Within revPBE0, AlSCl in P3m1 (uniaxial strain ε = +0.5% along [1-100]) is found to have a calculated direct band gap of 5.973 eV.

ScGaIn2S6 in Pm was studied in HSE06, where its calculated direct band gap equals 2.396 eV.

ordered In0.5Ga0.5P in Pmn21 was studied in rev-vdW-DF2, where its calculated direct band gap equals 0.849 eV. Experiment gives In0.5Ga0.5P (alloy, F-43m) a band gap of 1.98 eV.

Within HSE06, barium aluminum niobate (Ba2AlNbO6) in Fm-3m (uniaxial strain ε = -1.2% along [111]) is found to have a calculated direct band gap of 4.445 eV.

Cs2ScGaTe4 in C2 was studied in HSE06, where its calculated direct band gap equals 2.702 eV.

dolomite CaMgC2O6 in R-3 (uniaxial strain ε = +1% along [0001]) was studied in PBEsol, where its calculated direct band gap equals 5.416 eV.

Within HISS, InGa6As7 in I-4m2 is found to have a calculated direct band gap of 1.502 eV.

LiScSn2O6 in R3 (+2.4% uniaxial deformation along [0001], cell otherwise fixed) was studied in HSE06, where its calculated direct band gap equals 4.253 eV, its E(ε) − E(0) equals 4.979 meV/atom and its applied uniaxial stress (σ > 0 for tension) equals 5.731 GPa.